DFT results

At the GGA-PBE level, cubic MgRbF3 shows a Voigt–Reuss–Hill shear modulus of 41.06 GPa, a VRH Young's modulus of 101.6 GPa, an elastic tensor component C11 of 109.8 GPa, an elastic tensor component C12 of 41.93 GPa, an elastic tensor component C44 of 46.65 GPa and a ν_VRH of 0.238.
At the r²SCAN level, a Cr substitutional on Mn in monoclinic H4MnO2Cl2 (C2/m, #12) (1/4 substitution) (remark: not the ground state) shows a total spin moment per cell of 19 μ_B and a largest local magnetic moment (spin contribution) of 4.131 μ_B.
According to GGA-PBEsol, a Te substitutional on Se in cubic CdSe (F-43m, #216) (1/16 substitution) has a lattice constant a of 6.115 Å, a mean distance between the dopant and its 4 nearest neighbours of 2.779 Å and a change in average atomic volume of 1.214 %.
According to PET-OMat-S (machine-learned potential), a neutral Ge antisite on the Pb site (next to 2 Ge and 2 Pb) in tetragonal GePb2 (I-4m2, #119) (30-atom simulation cell, Pb-rich chemical potentials) has an E_f of -0.92 eV.
According to LDA, the (010) surface of In3AlAs4 (Cm) (10.5 Å film) has a specific surface energy of 0.69 J/m^2.
At the LDA level, 2H-SnS2 (P-3m1) (under +1.6% of biaxial strain in the (0001) plane) shows a calculated largest energy gap near the Fermi level of 0.870 eV and a calculated gap between the highest occupied and lowest unoccupied levels of 0.870 eV. Measurements on unstrained SnS2 (P-3m1) find a band gap of 2.17 eV.
At the PET-OMat-S (machine-learned potential) level, a (010)-oriented MoPt2-type VNi2 surface (thickness t = 5.3 Å) shows a specific surface energy of 2.82 J/m^2.
According to PET-MAD-S 1.6 (machine-learned potential), monoclinic PdPt3Ge2Si2 (Pm, #6) has a Voigt–Reuss–Hill shear modulus of 52.69 GPa, a VRH Young's modulus of 141.4 GPa, a maximum zone-centre vibrational frequency of the computational cell of 376.2 1/cm and an energy relative to the composition-weighted average of Pd2GeSi and Pt2GeSi in their Pmn21 forms of -15.20 meV atom⁻¹.
According to PBE+D3(BJ), a neutral missing S atom in trigonal ordered InSe0.5S0.5 (P-3m1, #164) (32-atom simulation cell, -1.5% equibiaxial strain parallel to (0001)) has an average outward movement of the atoms coordinating the defect site of -0.252 Å and a largest atomic shift in the host crystal of 0.253 Å.
At the LAK level, a Ga substitutional on Si (site 2 of 2) in orthorhombic PtPdSi2 (Pmn21, #31) (doped with 25% gallium) shows a near-Fermi-level density of states (DOS, window half-width ≈ 0.4 eV) of 0.237 states/eV per atom.
According to GGA-PBE, a (110)-oriented L10 FePt surface (thickness t = 9.5 Å) has a near-Fermi-level density of states (DOS, window half-width ≈ 0.2 eV) of 0.876 states/eV per atom, a spin polarisation near the Fermi level of -50.56 % and a largest local magnetic moment (spin contribution) of 3.073 μ_B.
At the HSE06 level, Br substituting for S in WMoSTe3 (P3m1) (under +2.4% of biaxial strain in the (0001) plane (on the ordered crystal's own axes), 1 in 4) shows a largest local magnetic moment (spin contribution) of 1.045 μ_B.
At the r2SCANh+D4 level, O substituting for Br in Cd2Cl3Br (P3m1) (1 in 4) (remark: doubtful) shows a calculated largest energy gap near the Fermi level of 2.273 eV.
At the LDA level, a Fe substitutional on Al in L12 TaAl3 (1/24 substitution) shows a near-Fermi-level density of states (DOS, window half-width ≈ 0.4 eV) of 0.590 states/eV per atom, a spin polarisation near the Fermi level of -2.97 %, a total spin moment per cell of 0.549 μ_B and a largest local magnetic moment (spin contribution) of 0.685 μ_B.
At the PET-MAD-S 1.6 (machine-learned potential) level, HfTiGe2 (Amm2) (remark: without LO-TO splitting) shows an ω_max(Γ) of 270 1/cm.
According to r²SCAN, a (110)-oriented body-centered cubic Au surface (thickness t = 9.2 Å) has a calculated bandgap energy of 0.00 eV. In experiments on bulk Au (Fm-3m), the band gap is 0 eV (a metal, no gap).